diantimony trisulfide, 2D sheet by PBEsol -> ionisation energy 5.38 eV
AsNbPTa (space group Imm2, No. 44) by r²SCAN+rVV10 (remark: doubtful: the average over energy may be far from the value at the Fermi level itself, and can even change the other way) -> electronic density of states near the Fermi level (within about 0.2 eV) 0.152 states/eV per atom
F₃N₃Re₂ (space group C2, No. 5) by PBEsol -> minimum first-shell distance around F 1.983 angstrom, maximum distance from F to its first-shell neighbors 2.071 angstrom
Pt3Fe (space group P4/mmm), +2.4% biaxial strain in the (001) plane by PBE -> strain component in the direction normal to (001) -2.948 %
Co6TaGeSi (space group P-6) by MACE-MPA-0 (machine-learned potential) -> elastic constant C44 50.46 GPa
LaRh₆Sn₄Y (space group P6/mmm, No. 191) by rev-vdW-DF2 -> formation energy from the elements -0.44 eV/atom
O₅SbTa (space group Cmmm, No. 65) by mBJ -> hole eff. mass (directional harmonic avg.) 2.801 m_0
perovskite BiO₃Sr, (001) in-plane biaxial strain of +4.5%, no out-of-plane cell relaxation by HSE06@PBE -> theoretical minimum direct band gap 1.689 eV